crystal  case  theory  remark  result
an O vacancy with added S near the interface of amorphous SiO2 on amorphous InGaZnO4  0.3 Å into the amorphous SiO2 from interface 1  TASK  one site in one model; a metastable level in HSE06; the same calculation in HSE06 missed its lab check  ε(+1/0) − E_VBM, a-InGaZnO4 0.00 eV
N_O-F complex near the a-Al2O3/a-InGaZnO4 interface  6.5 Å from interface 1 on the amorphous InGaZnO4 side  r2SCAN  one site in one model; one charge is only metastable; the glass itself may hold the carrier; includes a wider rearrangement of the stack; the same calculation in HSE06 missed its lab check  ε(+2/+1) − E_VBM, a-InGaZnO4 1.57 eV
an O vacancy with added S near the interface of amorphous HfO2 on amorphous InGaZnO4  5.7 Å into the amorphous HfO2 from interface 1  r2SCAN  one site in one model; one charge is only metastable; the passivant doesn't stay bonded at the defect; includes a wider rearrangement of the stack; an unsure charge correction; its depth differs with its charge; the same calculation in HSE06 missed its lab check  ε(+6/+5) − E_VBM, a-InGaZnO4 2.76 eV